Computed values

A Zn atom (bonded to 4 O; 3.95 Å from the defect) at an O vacancy holding one H (charge -1; as H on metal; the missing O was bonded to 2 Ga and 1 Zn; nearest metals Ga at 1.6 Å, Zn at 1.7 Å, Ga at 2.1 Å, Ga at 3.1 Å and Zn at 3.5 Å) in a-InGaZnO4 obtained at a quenching rate of 3 K ps⁻¹ was studied in DFT (r2SCAN) (remark: not checked against measurements; a learned potential made the glass; it may ionize in a larger cell; metals trap two of the electrons, and in HSE06 such forms are almost never as stable as charge +1; without the cell's charged background, about 0.2 eV higher per unit of positive charge; with the core hole its sign may differ), where its initial-state zinc 1s core-electron binding energy minus its mean value in the film without defects equals 0.27 eV and its Zn 1s BE shift (initial state only, same atom, defective minus pristine) equals -0.04 eV.